DFT results

Task: estimate the PET-OMAD-S (machine-learned potential) result for Li2SnMoO6 [R-3] (-1.5% biaxial strain in the (0001) plane).
Answer: E_strain 3.474 meV/atom and half-trace of the in-plane stress tensor (compression negative) -2.788 GPa

Task: estimate the MACE-MPA-0 (machine-learned potential) result for TiRu3O8 [C2/m] (-2% uniaxial strain along [001]).
Answer: E_strain 1.284 meV/atom and uniaxial stress (tension positive) -1.842 GPa

Task: estimate the DFT-LDA result for Zr3GeO8 [I-42m] (+1.6% biaxial strain in the (001) plane).
Answer: E_strain 8.700 meV/atom and half-trace of the in-plane stress tensor (compression negative) 8.094 GPa

Q: What does r2SCAN meta-GGA give for ScAlIn2O6 [R3] (-1.2% biaxial strain in the (10-10) plane)?
A: The E_strain is 3.470 meV/atom and the half-trace of the in-plane stress tensor (compression negative) is -3.823 GPa.

Task: estimate the DFT (PBE) result for Al3AsSb2 [Imm2] (-2% biaxial strain in the (001) plane).
Answer: E_strain 6.318 meV/atom and half-trace of the in-plane stress tensor (compression negative) -1.836 GPa

Q: What does GFN1-xTB (tight binding) give for ordered W0.5Mo0.5S2 [P-3m1] (-0.5% biaxial strain in the (0001) plane) (remark: doubtful: it relaxed to a cell whose proportions differ from the given one's by over 8%)?
A: The E_strain is 0.580 meV/atom and the half-trace of the in-plane stress tensor (compression negative) is -1.085 GPa.

Q: What does DFT-LDA give for CuAu-ordered Al0.5Ga0.5N (+2% biaxial strain in the (001) plane)?
A: The E_strain is 6.741 meV/atom and the half-trace of the in-plane stress tensor (compression negative) is 4.976 GPa.

Task: estimate the PBE+D3 result for magnesite (MgCO3) [R-3c] (+1.2% uniaxial strain along [11-20]).
Answer: E_strain 0.828 meV/atom and uniaxial stress (tension positive) 2.267 GPa